| Formula | Space group | experiment | Method | Result |
|---|---|---|---|---|
| YInScAlN₄ | No. 10 | - | PBE | ρ 5.784 g cm⁻³; mean distance to the closest neighbouring atom 2.214 angstrom; unit-cell parameter a 5.477 angstrom; length of lattice vector b 3.266 angstrom; c lattice constant 5.640 angstrom; angle between the a and c axes of the conventional cell 109.3 degrees |
| beta-silicon carbide | - | density 3.2 g/cm³ (3C, 300 K) | PBEsol | ρ 3.204 g cm⁻³; mean distance to the closest neighbouring atom 1.890 angstrom; mean nearest-neighbour (NN) distance of carbon for a coordination number of 4 1.890 angstrom; mean nearest-neighbour (NN) distance of silicon for a coordination number of 4 1.890 angstrom |
| LiCo3Fe3SiGe3 | R3m | - | PBE | ρ 7.303 g cm⁻³; mean distance to the closest neighbouring atom 2.389 angstrom; unit-cell parameter a 4.974 angstrom; c lattice constant 19.01 angstrom; mean nearest-neighbour (NN) distance of germanium for a coordination number of 6 2.468 angstrom; mean nearest-neighbour (NN) distance of silicon for a coordination number of 6 2.412 angstrom |
| Pb₃Sn₂Se₂S₃ | No. 12 | - | r2SCAN | ρ 6.854 g cm⁻³; mean distance to the closest neighbouring atom 2.921 angstrom; unit-cell parameter a 14.05 angstrom; length of lattice vector b 4.237 angstrom; c lattice constant 10.40 angstrom; angle between the a and c axes of the conventional cell 119.5 degrees |
| Ga₄P₃As | No. 38 | - | PBE | ρ 4.308 g cm⁻³; mean distance to the closest neighbouring atom 2.395 angstrom; unit-cell parameter a 3.936 angstrom; length of lattice vector b 7.869 angstrom; c lattice constant 11.12 angstrom; mean nearest-neighbour (NN) distance of gallium for a coordination number of 4 2.409 angstrom |
| cubic silver oxide | No. 224 | density 7.14 g/cm³ (298 K), a = 4.73 Å (cuprite type) | PBE | ρ 6.914 g cm⁻³; mean distance to the closest neighbouring atom 2.083 angstrom; unit-cell parameter a 4.810 angstrom; mean nearest-neighbour (NN) distance of silver for a coordination number of 2 2.083 angstrom |
| InGa₃Te₄ | No. 121 | - | PBEsol | ρ 6.329 g cm⁻³; mean distance to the closest neighbouring atom 2.847 angstrom; unit-cell parameter a 8.006 angstrom; c lattice constant 6.831 angstrom; mean nearest-neighbour (NN) distance of indium for a coordination number of 4 2.813 angstrom; mean nearest-neighbour (NN) distance of gallium for a coordination number of 4 3.100 angstrom |
| Ga₃P₂N | No. 36 | - | PBEsol | ρ 4.732 g cm⁻³; mean distance to the closest neighbouring atom 2.096 angstrom; unit-cell parameter a 10.86 angstrom; length of lattice vector b 6.236 angstrom; c lattice constant 5.908 angstrom; mean nearest-neighbour (NN) distance of nitrogen for a coordination number of 4 1.980 angstrom |
| InGaAl₄N₆ | No. 8 | - | r2SCAN | ρ 4.593 g cm⁻³; mean distance to the closest neighbouring atom 1.907 angstrom; unit-cell parameter a 16.64 angstrom; length of lattice vector b 3.180 angstrom; c lattice constant 5.146 angstrom; angle between the a and c axes of the conventional cell 90.29 degrees |
| AgNaTiO₃ | No. 15 | - | PBEsol | ρ 4.761 g cm⁻³; mean distance to the closest neighbouring atom 2.031 angstrom; unit-cell parameter a 5.577 angstrom; length of lattice vector b 11.14 angstrom; c lattice constant 5.179 angstrom; angle between the a and c axes of the conventional cell 100.5 degrees |
| LaY₃Al₄O₁₂ | No. 229 | - | PBE | ρ 5.606 g cm⁻³; mean distance to the closest neighbouring atom 2.022 angstrom; unit-cell parameter a 7.477 angstrom; mean nearest-neighbour (NN) distance of lanthanum for a coordination number of 12 2.669 angstrom; mean nearest-neighbour (NN) distance of yttrium for a coordination number of 12 2.635 angstrom |
| Ti2NbCo4Al5 | Pm | - | PBEsol | ρ 5.781 g cm⁻³; mean distance to the closest neighbouring atom 2.535 angstrom; unit-cell parameter a 5.383 angstrom; length of lattice vector b 3.676 angstrom; c lattice constant 8.542 angstrom; angle between the a and c axes of the conventional cell 108.1 degrees |
| ScAlN₂ | No. 59 | - | LDA | ρ 4.338 g cm⁻³; mean distance to the closest neighbouring atom 2.059 angstrom; unit-cell parameter a 2.980 angstrom; length of lattice vector b 4.321 angstrom; c lattice constant 5.941 angstrom; mean nearest-neighbour (NN) distance of aluminum for a coordination number of 6 2.079 angstrom |
| Mg₃ZnSe₄ | No. 221 | - | PBEsol | ρ 4.771 g cm⁻³; mean distance to the closest neighbouring atom 2.704 angstrom; unit-cell parameter a 5.407 angstrom; mean nearest-neighbour (NN) distance of selenium for a coordination number of 6 2.704 angstrom |
| Sr₂GaVO₆ | No. 225 | - | PBEsol | ρ 5.740 g cm⁻³; mean distance to the closest neighbouring atom 2.051 angstrom; unit-cell parameter a 7.683 angstrom; mean nearest-neighbour (NN) distance of strontium for a coordination number of 12 2.717 angstrom |
| TiP2O7 | P21 | TiP2O7 (cubic, Pa-3): density 3.106 g/cm³ (x-ray data) | PBE | ρ 2.703 g cm⁻³; mean distance to the closest neighbouring atom 1.578 angstrom; unit-cell parameter a 4.920 angstrom; length of lattice vector b 8.163 angstrom; c lattice constant 7.021 angstrom; angle between the a and c axes of the conventional cell 104.9 degrees |